DFT results

When Li2CrOF5 (space group Cm) is calculated with GGA-PBEsol, the volume is 11.3 A^3/atom.
When Ni6AlAs (space group P4/mmm) is calculated with r²SCAN, the electrical resistivity at 300 K is 38.7 micro-ohm cm.
We ran vdW-DF-C09 on MoTiN (space group P31m, No. 157) and found that its near-Fermi-level density of states (DOS, window half-width ≈ 0.2 eV) is 0.481 states/eV per atom.
When Al₃Si (space group Pm3̄m, No. 221) (constrained to the Al₃Ge lattice) is calculated with r²SCAN, the mean nearest-neighbour (NN) spacing is 2.859 angstrom and the ⟨d⟩ from the Si site to its 12 NNs is 2.859 angstrom.
When Mg₂Be₂STe₃ (space group P4̄m2, No. 115) is calculated with MS0, the formation enthalpy is -0.72 eV per atom.
We ran HISS on CuGePS (space group R3m, No. 160) (sheared by +3.38% between the [11̄00] and [112̄0] axes) and found that its E(ε) − E(0) is 3.622 meV atom⁻¹ and its shearing stress (τ) is 1.842 GPa.
When TiNbTa₄C₃ (space group P3m1, No. 156) is calculated with HSE06, the volume is 13.6 A^3/atom.
When SiGeTe₂I₂ (space group P1̄, No. 2) is calculated with r²SCAN+rVV10, the formation enthalpy is -0.31 eV per atom.
We ran HSE06 on BaSrAgGe (space group R3m) and found that its near-Fermi-level density of states (DOS, window half-width ≈ 0.2 eV) is 0.583 states/eV per atom and its Fermi velocity averaged over the Fermi surface is 2.929 10⁵ m/s.
We ran HSE06 on SnMg (space group P6̄m2, No. 187) (constrained to the InSn lattice) (remark: doubtful) and found that its Fermi velocity averaged over the Fermi surface is 14.99 10⁵ m/s.
When ZnAlCu₂Mg₈ (space group P422, No. 89) (-1% [001] uniaxial strain) is calculated with SevenNet-l3i5 (machine-learned potential), the E(ε) − E(0) is 0.401 meV atom⁻¹ and the σ_uniaxial (tensile > 0) is -0.670 GPa.
We ran GGA-PBEsol on Ba2Zn2Al (space group Immm) and found that its incompressibility is 30 GPa.